MACE-MPA-0 (machine-learned potential) predicts that HfTaNbN3 in Cm, no. 8 (shear strain of +2.25% between the [001] and [010] directions) has a strain energy per atom of 2.930 meV atom⁻¹ and a shear stress σs of 3.771 GPa.
PBEsol predicts that In2GaAlN4 in P21, no. 4 (shear strain of +1.5% between the [100] and [010] directions) has a strain energy per atom of 0.621 meV atom⁻¹ and a shear stress σs of 1.018 GPa.
PBE+D3(BJ) predicts that sphalerite (ZnS) ((001) biaxial strain, ε = -1.5%) has a strain energy per atom of 3.040 meV atom⁻¹ and a mean in-plane stress (negative in compression) of -1.374 GPa.
PET-MAD-S 1.6+D3(BJ) (machine-learned potential) predicts that CuHFCl in R3m, no. 160 ((0001) biaxial strain, ε = -1%) has a strain energy per atom of 1.079 meV atom⁻¹ and a mean in-plane stress (negative in compression) of -0.993 GPa.
MACE-MPA-0 (machine-learned potential) gives InGa2Al2Sb5 in Imm2, no. 44 ((100) biaxial strain, ε = -2%) a strain energy per atom of 7.633 meV atom⁻¹ and a mean in-plane stress (negative in compression) of -2.000 GPa.
PET-OMat-S (machine-learned potential) gives HfZrTi2O8 in C222, no. 21 ((001) biaxial strain, ε = +0.75%) a strain energy per atom of 0.911 meV atom⁻¹ and a mean in-plane stress (negative in compression) of 1.473 GPa.
LDA predicts that h-BN in P63/mmc (-2% biaxial strain in the (0001) plane) has a strain energy per atom of 26.72 meV atom⁻¹ and a mean in-plane stress (negative in compression) of -25.38 GPa.
PET-OMat-S (machine-learned potential) predicts that SrCaZrTiO6 in P4/n, no. 85 (+2.4% [110] uniaxial strain) has a strain energy per atom of 5.110 meV atom⁻¹ and a uniaxial tensile stress (negative in compression) of 5.209 GPa.
PET-OMAD-S (machine-learned potential) gives Ru5NiGe3Si3 in Imm2, no. 44 (+1.6% [010] uniaxial strain) a strain energy per atom of 2.076 meV atom⁻¹ and a uniaxial tensile stress (negative in compression) of 3.184 GPa.
PET-MAD-S 1.6 (machine-learned potential) predicts that Au3CuSn4 in P-3m1, no. 164 (uniaxial strain ∥ [1-100]: +2.4%, transverse dimensions constant) has a strain energy per atom of 4.009 meV atom⁻¹ and a uniaxial tensile stress (negative in compression) of 2.384 GPa.
LDA predicts that HfZrS4 in P-3m1, no. 164 ((0001) biaxial strain, ε = -0.8%) has a strain energy per atom of 1.563 meV atom⁻¹ and a mean in-plane stress (negative in compression) of -1.412 GPa.
PBEsol gives BaSrGa4Te8 in C2, no. 5 (+1.5% [001] uniaxial strain) a strain energy per atom of 0.831 meV atom⁻¹ and a uniaxial tensile stress (negative in compression) of 0.595 GPa.
PET-MAD-S 1.6+D3(BJ) (machine-learned potential) predicts that MoWS4 in P-6m2 (-1% biaxial strain in the (0001) plane) has a strain energy per atom of 3.611 meV atom⁻¹ and a mean in-plane stress (negative in compression) of -3.262 GPa.
PBEsol predicts that GaAlP2 in P3m1, no. 156 (-2% [11-20] uniaxial strain) has a strain energy per atom of 3.431 meV atom⁻¹ and a uniaxial tensile stress (negative in compression) of -2.729 GPa.
PET-OMat-S+D3(BJ) (machine-learned potential) predicts that Zn3In2S6 in P3m1 (+2.25% uniaxial strain along [1-100], other dimensions held) has a strain energy per atom of 3.456 meV atom⁻¹ and a uniaxial tensile stress (negative in compression) of 2.216 GPa.
PBEsol gives Cu2InAlO4 in P2/m, no. 10 (+0.75% [010] uniaxial strain) a strain energy per atom of 0.287 meV atom⁻¹ and a uniaxial tensile stress (negative in compression) of 1.270 GPa.